Computed values

triclinic K₂InTiCl₆ (P1̄) was studied in r²SCAN+U+rVV10, where its mean atomic volume equals 28.5 A^3/atom.
Within r2SCAN, tetragonal Rh₅Pd (P4/mmm) is found to have a shear elastic modulus of 133 GPa, a Young's modulus of 341 GPa, a Poisson's ratio of 0.28, a volumetric mass density of 12.3 g/cc, a bulk modulus of 262 GPa and a universal anisotropic index of 0.27.
Within r²SCAN+rVV10, K3SmTb2S6 (C2/m) (remark: 4f levels left out) is found to have a calculated direct gap E_g^dir of 2.95 eV.
rhombohedral SrPd₄Zn₂Al (R3̄m) was studied in r2SCAN, where its ε_2 at 3 eV excluding the intraband (Drude) term equals 6.9 and its ε_2 at 5 eV excluding the intraband (Drude) term equals 4.4.
tetragonal SrPtZnSi₂ (I4̄m2) was studied in r2SCAN, where its ε_2 at 3 eV excluding the intraband (Drude) term equals 16 and its ε_2 at 5 eV excluding the intraband (Drude) term equals 6.4.
tetragonal La₄Sb₂N (I4/mmm) was studied in r²SCAN+rVV10, where its average interband dielectric loss factor ε″ over the 800–2500 nm band equals 15.
Within r2SCAN, tetragonal FrCu₂F₆ (I4₁/amd) is found to have a total magnetic moment per atom of 0.00 μB per atom.
Within r²SCAN+U, CaMnF5 (C2/c) is found to have a 44 component of the elastic stiffness tensor in Voigt notation of 29.1 GPa, a 55 component of the elastic stiffness tensor in Voigt notation of 53.2 GPa, a 66 component of the elastic stiffness tensor in Voigt notation of 10.3 GPa, a 15 component of the elastic stiffness tensor in Voigt notation of 53.9 GPa, a 25 component of the elastic stiffness tensor in Voigt notation of -26.6 GPa and a 35 component of the elastic stiffness tensor in Voigt notation of -12.4 GPa.